rock-salt InN in Fm-3m, #225; GGA-PBE (remark: doubtful); electronic DOS in a window of about ±0.2 eV centered on the Fermi energy 0.027 states/eV per atom
CsCl-type FeCo; GGA-PBEsol (remark: doubtful); electronic DOS in a window of about ±0.2 eV centered on the Fermi energy 0.677 states/eV per atom
Te, (001) surface slab, with a thickness of about 10 Å; PBE+SOC (remark: doubtful); electronic DOS in a window of about ±0.2 eV centered on the Fermi energy 0.653 states/eV per atom
(100) Cu2MoTi surface in Pmn2_1, #31, 8.8 Å thick; GGA-PBEsol; electronic DOS in a window of about ±0.2 eV centered on the Fermi energy 0.912 states/eV per atom